First-principles data

Calculations on SnGaTi₄ [P6̄m2] with PBEsol yield a density of electronic states g(E) within roughly 0.2 eV on either side of the Fermi level of 1.027 states/eV per atom, a G_VRH of 66.20 GPa, a Young's modulus E in the Hill approximation of 169.3 GPa, an elastic constant C11 of 226.7 GPa, an elastic constant C12 of 110.2 GPa and an elastic constant C13 of 58.85 GPa. Calculations on the (10-10) surface of MgSc3In2 [P-3m1] (4.3 Å film) with HSE06 yield a density of electronic states g(E) within roughly 0.2 eV on either side of the Fermi level of 0.737 states/eV per atom.